First-principles data

1. MgPbSnTe3 [#44]: r2SCAN harmonic mean of the directional hole effective masses 0.138 mₑ
2. CsRbF2 [P4/mmm]: LDA harmonic mean of the directional hole effective masses 1.828 mₑ
3. Li2AuH5 [I4mm]: r2SCAN harmonic mean of the directional hole effective masses 0.434 mₑ
4. P3O4Br [P4/mmm]: HSE06 (remark: doubtful) harmonic mean of the directional hole effective masses 0.677 mₑ